compound, symmetry, system, functional, remark, result
2H-tungsten(IV) selenide, -, erbium on the tungsten site, DD-RSH-CAM, a charge may not be stable; this method missed its lab check; 4f levels left out, (3-/2-) level relative to the valence band maximum 1.40 eV; (3-/2-) level's depth below the conduction band minimum 0.11 eV
Ni_ad on free-standing ML GaS, -, -, rev-vdW-DF2, the same atoms are lower as another defect; an unsure charge correction; such values missed their lab check, (2-/-) level relative to the valence band maximum 2.93 eV; (2-/-) level's depth below the conduction band minimum -0.50 eV; (-1/-2) charge transition level relative to the vacuum level -3.52 eV
molybdenum interstitial in amorphous Si2N2O, -, "cell average, taking the minimum-energy configuration from each cell", PBEsol on r2SCAN geometries, not checked against measurements; a learned potential made the glass; the guest binds to a flaw of the glass in some cells; this method may prefer other sites, (+/2+) level relative to the valence band maximum 0.43 eV; (0/+) level relative to the valence band maximum 1.29 eV
elemental silicon (Si), -, "chromium interstitial next to substitutional boron, ground-state configuration in each charge state", DFT (r2SCAN), one charge would lose its carrier to a band, (0/+) level relative to the valence band maximum -0.05 eV; ∂(ε(+1/0) − E_VBM)/∂P -2 meV/GPa; pressure derivative of the (+1/0) level depth below the conduction-band minimum -16 meV/GPa
an adatom of Zr on free-standing monolayer 2H-MoS2, -, -, dielectric-dependent range-separated hybrid r2SCAN, such values missed their lab check, (+/2+) level relative to the valence band maximum 0.75 eV; (+/2+) level's depth below the conduction band minimum 2.01 eV; (+2/+1) charge transition level relative to the vacuum level -5.91 eV
interstitial Co inside the layer in free-standing monolayer 2H-MoTe2, -, -, r2SCAN+rVV10, such values missed their lab check, (-/0) level relative to the valence band maximum 0.93 eV; (-/0) level's depth below the conduction band minimum 0.24 eV; (0/-1) charge transition level relative to the vacuum level -4.15 eV
ferroelectric LiTaO3, R3c, interstitial Mo, hybrid DFT (HSE06), a lower state may be missing; less sure for a partly filled d or f shell; the host's gap is unsure; the guest may have taken a host atom's site; this method missed its lab check, (4+/5+) level relative to the valence band maximum 2.65 eV; (4+/5+) level's depth below the conduction band minimum 2.84 eV; (3+/4+) level relative to the valence band maximum 3.05 eV; (3+/4+) level's depth below the conduction band minimum 2.43 eV; (2+/3+) level relative to the valence band maximum 4.21 eV; (2+/3+) level's depth below the conduction band minimum 1.28 eV
N on O's site in amorphous In-Ga-Zn oxide (In:Ga:Zn = 3:1:1), -, "at an O site originally bonded to Zn at 1.91 Å, In at 2.02 Å, In at 2.03 Å", hybrid DFT (HSE06), "a learned potential made the glass; not checked against measurements, and a related check on crystals missed; one site in one model", (-/+) level relative to the valence band maximum 1.74 eV
monoclinic HfO2, P21/c, "Te on O's site, on the O site with 4 Hf neighbours at a mean 2.20 Å, net spin 0 μB at charge +4 and 1 μB at charge +3", DFT (r2SCAN), it has rearranged away from the named sites; one charge is never the lowest (negative U); an unsure charge correction; this method missed its lab check, (3+/4+) level relative to the valence band maximum 2.08 eV; (3+/4+) level's depth below the conduction band minimum 2.50 eV
Hf interstitial inside the layer of free-standing monolayer 1T-HfSe2, -, -, r2SCAN+rVV10 + SOC, "a shallow level, mostly set by the cell's size; depends on the cell's size; the same atoms are lower as another defect; such values missed their lab check", (0/+) level relative to the valence band maximum 0.61 eV; (0/+) level's depth below the conduction band minimum 0.17 eV; (+1/0) charge transition level relative to the vacuum level -5.10 eV
indium gallium zinc oxide (InGaZnO4), P2/m, "cobalt on the gallium site, ordered cation arrangement, net magnetization 3 μB (q = +1), 4 μB (q = 0)", DD-r2SCAN, the spin is unsure, (0/+) level relative to the valence band maximum 0.64 eV; (0/+) level's depth below the conduction band minimum 3.44 eV
diamond (carbon), -, substitutional rhenium, hybrid DFT (HSE06), "spin-orbit coupling matters here, and is left out; less sure for a partly filled d or f shell; the host's gap may be too narrow", (0/+) level relative to the valence band maximum 1.54 eV; (0/+) level's depth below the conduction band minimum 3.76 eV
beta-trisilicon tetranitride, P6_3/m, "tin on the silicon site, ground-state configuration in each charge state", DD-r2SCAN, not checked against measurements, (2-/0) level relative to the valence band maximum 4.88 eV; ∂(ε(0/-2) − E_VBM)/∂P -4 meV/GPa; pressure derivative of the (0/-2) level depth below the conduction-band minimum 18 meV/GPa
antimony interstitial in amorphous Si2N2O, -, "cell average, taking the minimum-energy configuration from each cell", PBEsol on r2SCAN geometries, not checked against measurements; a learned potential made the glass; the guest binds to a flaw of the glass in some cells; this method may prefer other sites; inside a band, (2+/3+) level relative to the valence band maximum -0.17 eV
alpha-quartz silicon dioxide, P3_221, "iridium on the silicon site, spin-polarized, total moment 2 μB at charge state -3 and 1 μB at charge state -4", hybrid DFT (HSE06), the spin is unsure; an unsure charge correction, (4-/3-) level relative to the valence band maximum 7.45 eV; (4-/3-) level's depth below the conduction band minimum 0.37 eV
zircon (ZrSiO4), -, "oxygen divacancy, ground-state configuration in each charge state", hybrid DFT (HSE06), not checked against measurements, (0/+) level relative to the valence band maximum 3.94 eV; ∂(ε(+1/0) − E_VBM)/∂P -8 meV/GPa; pressure derivative of the (+1/0) level depth below the conduction-band minimum 36 meV/GPa
gallium(III) arsenide (GaAs), -, silicon interstitial, r2SCAN with HSE06 band edges, "a lower state may be missing; the guest may have taken a host atom's site; spin-orbit coupling matters here, and is left out", (0/2+) level relative to the valence band maximum 0.84 eV; (0/2+) level's depth below the conduction band minimum 0.51 eV
Al7InN8, Cm, "silver on the indium site, chemically ordered alloy", r2SCAN with HSE06 band edges + a polaron self-interaction correction, less sure for a partly filled d or f shell; the host's gap may be too narrow, (2-/-) level relative to the valence band maximum 2.81 eV; (2-/-) level's depth below the conduction band minimum 1.72 eV
ZrO2, Pca21, "C on O's site, on the 4a site with 3 Zr + 1 O neighbours at a mean 2.23 Å", DD-RSH-CAM, -, (3+/4+) level relative to the valence band maximum 3.18 eV; (3+/4+) level's depth below the conduction band minimum 3.29 eV; (2+/3+) level relative to the valence band maximum 3.66 eV; (2+/3+) level's depth below the conduction band minimum 2.81 eV; (0/2+) level relative to the valence band maximum 3.67 eV; (0/2+) level's depth below the conduction band minimum 2.79 eV
Al7GaN8, Cm, "tantalum on the aluminum site, atomically ordered alloy, substitution at the 4b Wyckoff site, 4 neighbouring N atoms, average site–N distance 1.89 Å", G0W0@r2SCAN + r2SCAN relaxation energies, "spin-orbit coupling matters here, and is left out; less sure for a partly filled d or f shell; the host's gap may be too narrow; not converged with the cell's size; not checked against measurements", (+/2+) level relative to the valence band maximum 3.60 eV
C-type scandium(III) oxide, -, chromium interstitial, r2SCAN with HSE06 band edges, a lower state may be missing; less sure for a partly filled d or f shell; a charge may not be stable; the host's gap may be too narrow, (+/2+) level relative to the valence band maximum 3.41 eV; (+/2+) level's depth below the conduction band minimum 2.28 eV
B-tantalum(V) oxide, C2/c, boron on the tantalum site, hybrid DFT (HSE06), the host's gap is unsure, (+/3+) level relative to the valence band maximum 1.24 eV; (+/3+) level's depth below the conduction band minimum 3.52 eV
alpha-aluminium oxide, R-3c, "chromium on the aluminum site, ground-state configuration in each charge state", DD-r2SCAN, not checked against measurements, (-/0) level relative to the valence band maximum 7.05 eV; ∂(ε(0/-1) − E_VBM)/∂P 28 meV/GPa; pressure derivative of the (0/-1) level depth below the conduction-band minimum 22 meV/GPa
"vanadium–vacancy pair, with V substituting for W and the vacancy on the S sublattice, in free-standing single-layer 2H-WS2", -, -, r2SCAN+rVV10, such values missed their lab check, (0/+) level relative to the valence band maximum -0.26 eV; (0/+) level's depth below the conduction band minimum 2.24 eV; (+1/0) charge transition level relative to the vacuum level -6.22 eV; (-/0) level relative to the valence band maximum 0.66 eV; (-/0) level's depth below the conduction band minimum 1.31 eV; (0/-1) charge transition level relative to the vacuum level -5.29 eV